Q: What does PBEsol with a finer k-mesh on r2SCAN+rVV10 geometries give for a ferroelectric Pca2_1 HfO2(111) film sandwiched between Ru(0001) electrodes under short-circuit conditions (6 cation planes thick, hcp Ru strained to fit the film, abrupt single-domain model, polarization counted from cubic fluorite, with 1 O added for each outermost cation at its top interface, polarized toward the top interface) (remark: not checked against measurements; includes any change in the interface's reconstruction)?
A: The oxidation energy of the stoichiometric interface (relative to O2 at 0 K, uncorrected) is -2.58 eV per O added.

Q: What does r2SCAN+rVV10 give for a ferroelectric Pca2_1 HfO2(001) film sandwiched between Ti-terminated TiN(111) electrodes under short-circuit conditions (8 cation planes thick, rock-salt TiN strained to fit the film, abrupt single-domain model, polarization counted from cubic fluorite, with 1 O added for each outermost cation at its top interface, polarized away from the top interface) (remark: not checked against measurements; includes any change in the interface's reconstruction)?
A: The oxidation energy of the stoichiometric interface (relative to O2 at 0 K, uncorrected) is -5.27 eV per O added.

Task: estimate the r2SCAN+rVV10 result for a ferroelectric Pca2_1 Hf0.5Zr0.5O2(001) film sandwiched between Ta-terminated TaN(111) electrodes under short-circuit conditions (8 cation planes thick, ordered alloy, rock-salt TaN strained to fit the film, abrupt single-domain model, polarization counted from cubic fluorite, with 1 O added for each outermost cation at its top interface, polarized away from the top interface) (remark: not checked against measurements; an electrode reconstructed in the reference capacitor; includes any change in the interface's reconstruction).
Answer: oxidation energy of the stoichiometric interface (relative to O2 at 0 K, uncorrected) -5.11 eV per O added

Task: estimate the r2SCAN+rVV10 result for a ferroelectric Pca2_1 ZrO2(001) film sandwiched between Mo(110) electrodes under short-circuit conditions (8 cation planes thick, bcc Mo strained to fit the film, abrupt single-domain model, polarization counted from cubic fluorite, with 1/2 O added for each outermost cation at its top interface, polarized toward the top interface) (remark: not checked against measurements; includes any change in the interface's reconstruction).
Answer: oxidation energy of the stoichiometric interface (relative to O2 at 0 K, uncorrected) -4.49 eV per O added

Task: estimate the r2SCAN+rVV10 result for a short-circuited Ir(111)/Hf0.5Zr0.5O2(111)/Ir(111) capacitor with the film in the ferroelectric Pca2_1 phase (6 cation planes thick, ordered alloy, fcc Ir strained to fit the film, abrupt single-domain model, polarization counted from cubic fluorite, with 1 O added for each outermost cation at its top interface, polarized toward the top interface) (remark: not checked against measurements; includes any change in the interface's reconstruction).
Answer: oxidation energy of the stoichiometric interface (relative to O2 at 0 K, uncorrected) -1.87 eV per O added

Task: estimate the PBEsol on r2SCAN+rVV10 geometries result for a ferroelectric Pca2_1 ZrO2(001) film sandwiched between W(110) electrodes under short-circuit conditions (8 cation planes thick, bcc W strained to fit the film, abrupt single-domain model, polarization counted from cubic fluorite, with 1/2 O added for each outermost cation at its top interface, polarized away from the top interface) (remark: not checked against measurements; includes any change in the interface's reconstruction).
Answer: oxidation energy of the stoichiometric interface (relative to O2 at 0 K, uncorrected) -3.94 eV per O added